Computed values

Task: estimate the rev-vdW-DF2 result for MoBr4 on Si-terminated Mo3Si(110) with 17.7 preadsorbed Si atoms per nm² (simulation cell of 1.35 nm² in the surface plane) (remark: the surface itself rearranges; the search may have missed a lower arrangement of the layer).
Answer: minimum bond length from adsorbed-species molybdenum to surface silicon 2.52 Å, minimum bond length from adsorbed-species bromine to surface silicon 2.40 Å and d_max(Mo-Br) within the adsorbate 2.79 Å

Q: What does rev-vdW-DF2 give for MoOBr on the Mo/Si-terminated (110) surface of tetragonal MoSi2?
A: The minimum bond length from adsorbed-species molybdenum to surface silicon is 2.37 Å, the shortest bond between an Mo atom of the adsorbate and an Mo atom of the surface is 2.83 Å, the minimum bond length from adsorbed-species bromine to surface molybdenum is 2.74 Å, the minimum bond length from adsorbed-species oxygen to surface molybdenum is 2.07 Å, the length of the Mo–Br bond in the adsorbed state is 2.54 Å and the length of the Mo–O bond in the adsorbed state is 1.80 Å.

Task: estimate the rev-vdW-DF2 result for Mo((CH3)3CN)(N(CH3)2)2 adsorbed on Si-terminated Mo5Si3(110).
Answer: minimum bond length from adsorbed-species molybdenum to surface silicon 2.45 Å, shortest bond between an Mo atom of the adsorbate and an Mo atom of the surface 2.92 Å, minimum bond length from adsorbed-species nitrogen to surface molybdenum 2.12 Å, minimum bond length from adsorbed-species nitrogen to surface silicon 1.86 Å, longest C–C bond in the adsorbed species 1.54 Å and d_max(Mo-N) within the adsorbate 2.45 Å